{"formula": "ordered InAs0.5P0.5", "sg": "I-42d, #122", "xc": "HSE06 with spin–orbit coupling", "undoped carriers of each sign (600 K) [per cm³]": 1.5e+15, "undoped carriers of each sign (900 K) [per cm³]": 5.3e+16}